First-principles data

Q: What does ωB97X-D3(BJ) give for gaseous Re(OH) (name: hydroxorhenium)?
A: The Re–O separation is 1.870 Å.

Task: estimate the r²SCAN+rVV10 result for an unsupported 2-cation-layer ZrO<sub>2</sub> (100) slab cleaved from the antipolar Pbca phase (indexed on a 10.1 × 5.3 × 5.1 Å cell, bare) (remark: not checked against measurements).
Answer: effective coordination number in cation layer 1 from the surface, averaged over both faces 5.3

Task: estimate the PBEsol on HSE06 geometries result for the O<sub>i</sub>-O<sub>i</sub> associate in monoclinic hafnium(IV) oxide (charge -1, spin 1/2, about C1 symmetry, nucleus: O with 3 Hf at 2.04 to 2.11 Å, 2.52 Å from the atom with the most spin) (remark: this charge is never the stable one).
Answer: isotropic ¹⁷O hyperfine constant A<sub>iso</sub> -7.50 MHz, anisotropic ¹⁷O hyperfine coupling constant b (A∥ = a + 2b) -6.27 MHz, ¹⁷O quadrupole coupling constant 0.82 MHz and spin density integrated over the atom's Voronoi cell 0.038 electrons

Task: estimate the HSE06 result for the Hf<sub>In</sub>-V<sub>Ga</sub> associate in indium gallium zinc oxide (InGaZnO<sub>4</sub>) (space group No. 10) (Ga and Zn ordered in rows, charge -1, spin 1/2, on the In site with 6 O at a mean 2.19 Å, about C1 symmetry, nucleus: Zn with 4 O at 1.95 to 2.00 Å, 1.96 Å from the atom with the most spin, the higher in isotropic coupling's size of 2 such) (remark: the isotropic part lacks core polarization).
Answer: isotropic hyperfine coupling constant of ⁶⁷Zn -18.0 MHz and ⁶⁷Zn anisotropic hyperfine constant b (A∥ = a + 2b) -1.89 MHz

Q: What does harmonic transition-state theory on RPBE//rev-vdW-DF2 give for CH<sub>3</sub>CH<sub>2</sub>CHCH<sub>2</sub>* → CH<sub>3</sub>CHCHCH<sub>2</sub>* + H* on Ru(10-15)?
A: The log10 of the forward rate coefficient in s⁻¹ at 200 °C is 12.6, the log10 of the forward rate coefficient in s⁻¹ at 300 °C is 12.7, the log10 of the forward rate coefficient in s⁻¹ at 400 °C is 12.9, the log10 of the reverse rate constant in s⁻¹ at 300 °C, per site at unit coverages is 6.9 and the log10 of the reactive uptake coefficient per gas-surface collision at T = 300 °C is 0.0.

Q: What does rev-vdW-DF2//r²SCAN+rVV10 give for the reaction HCOOH → O2CH* + H* (by O-H scission, with the H going to the surface's N) on pristine TiN(100) (1.16 nm² cell) (remark: not checked against measurements)?
A: The ΔE, separated reactants → adsorbed products is -1.58 eV.

Q: What does optB88-vdW//rev-vdW-DF2 give for the reaction SiH* → H* + Si* on Sc/Si-terminated ScSi(010) (axes c < a < b) (remark: not checked against measurements; the program warned about an electronic state)?
A: The ΔE<sub>r</sub> (each adsorbed species calculated separately) is -0.21 eV.

Q: What does r²SCAN with HSE06 band edges give for Bi<sub>Si</sub> in β-trisilicon tetranitride (in the growth that favours it most, with chemical potentials relative to the elements of 0 eV for Bi and -1.6 eV for Si) (remark: not converged with the cell's size; an unsure finite-size correction; not checked against measurements)?
A: The formation energy at the VBM for charge state -3 is 18.91 eV, the formation energy at the VBM for charge state -4 is 24.97 eV and the formation energy at the VBM for charge state -5 is 30.90 eV.

Q: What does DD-RSH-CAM give for B<sub>i</sub> in tungstenite (tungsten(IV) sulfide) (space group No. 194) (remark: a lower state may be missing; a charge may not be stable; a further charge may be stable; this method missed its lab check)?
A: The lowest thermodynamically stable charge state is -1 e.

Task: estimate the transition-state theory on optB88-vdW//r²SCAN+rVV10 result for the reaction Mo(cht)(CO)3 → Mo(cht)(CO)2* + CO (Mo(cht)(CO)3 = tricarbonyl(cycloheptatriene)molybdenum) at a full inhibitor layer of acetic acid (bound by AcOH + OH* → C2H3O2* + H2O; 3.4 per nm²) on amorphous SiO2 with 4.1 OH per nm² (1.45 nm² cell, gas at 10 Pa) (remark: not checked against measurements; a spectator ligand has slipped on or left its metal; a structure isn't fully relaxed; from a constrained structure, not a true saddle; one patch of a glass that a learned potential made; the slab has a lower form; with estimated vibrations).
Answer: log10 of the first-order rate constant for reaction of the adsorbed species, in s⁻¹, at 250 °C -8.4

Task: estimate the rev-vdW-DF2//r²SCAN+rVV10 result for the removal of one surface atom as Ni(g) on Ni(110) slab, initially bare, with H surface coverage of 8.8 atoms per square nanometre (0.68 nm² cell) (remark: not checked against measurements; an upper bound; its electronic state is in doubt).
Answer: removal energy of the most easily removed site found, with surface species providing any ligands 5.15 eV

Q: What does HSE06 give for the C<sub>N</sub>-V<sub>N</sub> associate in wurtzite aluminium nitride (in its lowest form at each charge) (remark: not checked against measurements)?
A: The shift of the defect formation energy on -1.5% hydrostatic volume change, q = +1, Fermi level pinned at the valence band maximum is 118 meV, the shift of the defect formation energy on +1.5% hydrostatic volume change, q = +1, Fermi level pinned at the valence band maximum is -129 meV, the change in defect formation energy at -2% biaxial strain in the (001) plane for charge state +1, with the Fermi level at the VBM is 164 meV, the change in defect formation energy at +2% biaxial strain in the (001) plane for charge state +1, with the Fermi level at the VBM is -254 meV, the E<sub>form</sub>(ε = -1%) − E<sub>form</sub>(ε = 0), uniaxial σ ∥ [100], q = +1, E<sub>F</sub> = E<sub>V</sub>, lowest-energy orientation is 20 meV and the E<sub>form</sub>(ε = +1%) − E<sub>form</sub>(ε = 0), uniaxial σ ∥ [100], q = +1, E<sub>F</sub> = E<sub>V</sub>, lowest-energy orientation is -44 meV.

Task: estimate the optB88-vdW//rev-vdW-DF2 result for bond scission in SiBr<sub>2</sub>I<sub>2</sub>* yielding SiBrI<sub>2</sub>* + Br* on Si-terminated TiSi(210) (axes chosen so that b < c < a) (remark: the same calculation in rev-vdW-DF2 missed its lab check; an earlier saddle may be higher; it probably has a faster way to split; the saddle is mainly another motion than the bond's breaking).
Answer: transition-state level on the energy profile, with the gas-phase reactant as zero -2.18 eV

Q: What does ωB97M-V//ωB97X-D3(BJ) give for the gas-phase dissociation Ge(CH2Ph)Cl3⁻ → GeCl3⁻ + CH2Ph (remark: not checked against measurements)?
A: The dissociation energy D_0 is 0.39 eV.

Q: What does PBEsol on HSE06 geometries give for the V<sub>Ge</sub>-V<sub>O</sub> associate in rutile germanium(IV) oxide (space group No. 136) (charge -1, spin 1/2, about Cs symmetry, nucleus: O with 2 Ge at 1.78 Å, 2.78 Å from the atom with the most spin, mean of 2 alike) (remark: the sign means little, as η is near 1)?
A: The ¹⁷O quadrupole coupling constant is -5.96 MHz.

Q: What does r²SCAN+rVV10 give for tantalum-doped monoclinic HfO<sub>2</sub>, S.G. P21/c, cation-site fractions 12.5% Ta and 3.12% compensating vacancies (stress-free, one quasi-random Hf27Ta4O64 cell)?
A: The mean Born effective charge on Ta atoms is 6.01 e, the mean Born effective charge on Hf atoms is 5.18 e and the mean Born effective charge on O atoms is -2.56 e.

Q: What does ωB97M-V//ωB97X-D3(BJ) give for e + MoClBr<sub>2</sub> → Br + MoClBr+ + 2e (dissociative ionization, gas phase) (remark: not checked against measurements)?
A: The minimum energy thermochemically required for the reaction at 0 K is 11.82 eV.

Q: What does DD-RSH-CAM give for interstitial Mg in wurtzite BeO (space group P63mc) (remark: the carriers may be the host's own; a lower state may be missing; a further charge may be stable; this method missed its lab check)?
A: The maximum stable charge state, q<sub>max</sub> is 2 e.

Task: estimate the r²SCAN result for interstitial O in amorphous In-Ga oxide (In:Ga = 1:5) (at a site where it rests at charge 0 as a peroxide ion, with O bonded to Ga at 2.00 Å, Ga at 2.02 Å, and O bonded to Ga at 1.86 Å, In at 2.52 Å, Fermi level at the conduction band minimum, against ½O2) (remark: a learned potential made the glass; not checked against measurements, and a related check on crystals missed; a single hole may be bound too weakly; one site in one model).
Answer: formation energy in charge state -1 0.02 eV

Q: What does RPBE + transition-state theory with a kT/h prefactor give for vacant O site near the boundary between non-crystalline Al<sub>2</sub>O<sub>3</sub> and non-crystalline In<sub>3</sub>GaZn<sub>2</sub>O<sub>8</sub> (6.7 Å into the amorphous In3GaZn2O8 from interface 2, total charge 0, reaction: the O vacancy + H2 → 2 H on its cations) (remark: one path at one site in one model; an end point may not be fully relaxed; more than one step, with one saddle converged; not checked against measurements)?
A: The log10(k<sub>rev</sub>/s⁻¹) with zero-point energy correction at 125 °C is 6.3 and the log10(k<sub>rev</sub>/s⁻¹) with zero-point energy correction at 400 °C is 9.2.

Q: What does HSE06//r²SCAN+rVV10 give for Si<sub>0.5</sub>Ge<sub>0.5</sub>(100)-(2×1), initially with one H on each dimer atom, in which 4.9 H per nm² have been swapped for F (1.23 nm² cell) (remark: a rebuilt layer, which a real surface needn't reach; one random arrangement of the alloy; r2SCAN+rVV10 missed its lab check on level shifts)?
A: The highest occupied state of the slab relative to the vacuum level is -6.04 eV and the conduction band edge position of the slab vs. vacuum is -5.08 eV.

Q: What does HSE06 on r²SCAN geometries give for an In atom (neighbours O at 2.14, 2.15, 2.16, 2.17, 2.21 and 2.27 Å; nearest metal Zn at 3.20 Å; 4.55 Å from the defect) at an O vacancy (charge +1; the missing O was bonded to 2 In and 2 Zn; nearest metals In at 1.9 Å, Zn at 2.2 Å, In at 2.3 Å, Zn at 2.6 Å and In at 3.4 Å) in a-InGaZnO (In:Ga:Zn = 4:2:3) (remark: not checked against measurements; a learned potential made the glass; this method's Ga and In couplings were 30 to 70% too small in two measured radicals; the isotropic part lacks core polarization; this form is never the stable one in HSE06)?
A: The ¹¹⁵In hyperfine tensor average (A<sub>xx</sub> + A<sub>yy</sub> + A<sub>zz</sub>)/3 is 38.2 MHz, the ¹¹⁵In hyperfine coupling tensor principal component (smallest in magnitude) is 36.0 MHz, the principal value of A(¹¹⁵In) with the second-largest magnitude is 36.3 MHz and the principal ¹¹⁵In hyperfine coupling constant of greatest magnitude is 42.3 MHz.

Task: estimate the r²SCAN + T-matrix and Boltzmann transport result for Ge<sub>Mg</sub> in magnesium monoxide (MgO) (space group No. 225) (charge +2, no free-carrier scattering) (remark: this method missed its lab check on dopants that give free carriers; the defect's scattering is probably a little low).
Answer: threshold defect concentration (10% decrease in lattice thermal conductivity κ<sub>lat</sub>, 300 K) 3.7e+19 per cm³ and threshold defect concentration (50% decrease in lattice thermal conductivity κ<sub>lat</sub>, 300 K) 5.6e+20 per cm³

Task: estimate the rev-vdW-DF2 result for Al<sub>3</sub>Ni<sub>5</sub> (space group No. 65) (remark: not checked against measurements).
Answer: harmonic-level free energy change on formation from the elements at 200 °C -0.559 eV per atom, harmonic-level free energy change on formation from the elements at 300 °C -0.557 eV per atom and harmonic-level free energy change on formation from the elements at 400 °C -0.555 eV per atom

Q: What does HSE06-D3(BJ)//r²SCAN+rVV10 give for the reaction O-H* + Ru(EtCp)2 → O-Ru(EtCp)* + EtCpH (Ru(EtCp)2 = bis(ethylcyclopentadienyl)ruthenium) at a full inhibitor layer of (dimethylamino)trimethylsilane (bound by SiMe3(NMe2) + H* → SiC3H9* + C2H7N; 2.7 per nm²) on a-Al<sub>2</sub>O<sub>3</sub> slab with 7.2 surface OH per nm² (1.11 nm² cell) (remark: not checked against measurements; one patch of a glass that a learned potential made; the slab has a lower form)?
A: The ΔE<sub>rxn</sub> (separated reactants → separated products) is 1.91 eV.

Task: estimate the B3LYP-D4/C-PCM result for Si–O bond cleavage in the silicon oxynitride cluster model Si(NH<sub>2</sub>)<sub>3</sub>-OSiH<sub>3</sub> by HF<sub>2</sub>⁻ in aqueous solution (3 further explicit waters, etchant at 1 mol/L, associative path) (remark: this method missed its lab check; probably overstates the barrier, as another protonated group would leave first).
Answer: ΔG at 25 °C from the lower to the upper of the two points defining the ωB97M-V barrier 79.0 kJ/mol

Task: estimate the scalar-relativistic ωB97M-V result for an isolated pair of neutral Zn and Ir atoms (lowest electronic state found, head-on collision, by centre-of-mass energy) (remark: not checked against measurements; lacks spin-orbit coupling, which matters here).
Answer: distance of closest approach r<sub>0</sub> at E = 1 eV 1.929 Å, distance of closest approach r<sub>0</sub> at E = 3 eV 1.808 Å, distance of closest approach r<sub>0</sub> at E = 10 eV 1.609 Å, distance of closest approach r<sub>0</sub> at E = 30 eV 1.377 Å and distance of closest approach r<sub>0</sub> at E = 100 eV 1.111 Å

Q: What does LDA on r²SCAN+rVV10 geometries give for a polar o-phase (Pca21) Hf<sub>0.5</sub>Zr<sub>0.5</sub>O<sub>2</sub> (011) film with 8 layers of metal ions and vacuum on both sides (polar axis c, Hf and Zr in alternate planes, with 1 HCl taken up on each face per 37 Å² cell) (remark: not checked against measurements; includes the effect of the field from its faces' net charge; it may have no barrier to the lower form; only metastable)?
A: The slab energy in excess of the bulk crystal and free HCl at 0 K, divided by the total area of both surfaces is 0.900 J/m² and the energy above the monoclinic bulk (space group P21/c), with HCl referenced to the free molecule at 0 K is 306.6 meV per cation.

Task: estimate the r²SCAN+rVV10 result for Ti-doped layered hexagonal Al<sub>0.75</sub>Sc<sub>0.25</sub>N with charge-compensating cation vacancies (Ti on 18.8%, vacancies on 6.25% of cation sites), layers held flat (stress-free, one quasi-random Al24Sc12Ti9N48 cell) (remark: not checked against measurements).
Answer: unit-cell dimension a 3.431 Å and cell length c 4.289 Å

Q: What does r²SCAN+rVV10 give for a shorted SrNbO<sub>3</sub>(001)/KNbO<sub>3</sub>(001)/SrNbO<sub>3</sub>(001) MFM stack (tetragonal P4mm ferroelectric, NbO<sub>2</sub> electrode termination) (17 cation planes thick, ending in KO, cubic perovskite SrNbO3 strained to fit the film, abrupt single-domain model, polarity named as it started, at the interface that the polarization points toward) (remark: not checked against measurements; the film lost most of its polarization as it relaxed)?
A: The 2D density of O(film)···Nb(electrode) close contacts is 6.3 per nm², the minimum distance between O in the film and Nb in the electrode is 1.85 Å, the interatomic distance averaged over O(film)···Nb(electrode) contacts is 1.85 Å, the 2D density of K(film)···O(electrode) close contacts is 25.4 per nm², the minimum distance between K in the film and O in the electrode is 3.03 Å and the interatomic distance averaged over K(film)···O(electrode) contacts is 3.03 Å.

Q: What does ωB97M-V//ωB97X-D3(BJ) give for the electron-impact fragmentation of TaF<sub>2</sub>Cl<sub>3</sub> gas into the cation TaF<sub>2</sub>Cl<sub>2</sub>⁺ and the atomic anion Cl⁻ (remark: not checked against measurements)?
A: The minimum energy thermochemically required for the reaction at 0 K is 7.80 eV.

Task: estimate the HSE06 result for polar orthorhombic (Pca21) ZrO2 with La on 6.25% of the cation sites, Ce on 3.12% of the cation sites and compensating vacancies on 1.56% of the O sites (stress-free, one quasi-random Zr29La2CeO63 cell) (remark: not checked against measurements).
Answer: unit-cell dimension a 5.303 Å, b-axis length 5.097 Å and cell length c 5.148 Å